First-principles data

| crystal | system | method | remark | +1/-1 charge-state transition level measured downward from the CBM (each charge at its preferred site, non-hydride configurations excluded at -1) [eV] | energy separation EC − ET for the +1/-1 transition between the lowest-energy sites of the two charge states [eV] |
|---|---|---|---|---|---|
| H at an interstitial site in amorphous In-Ga-Zn oxide (In:Ga:Zn = 1:3:2 at. ratio) | simulation cell of 168 atoms, sample ID 3 | DFT-HSE06 | a learned potential made the glass; not checked against measurements; the RPA puts such levels lower in energy | -0.86 | -0.56 |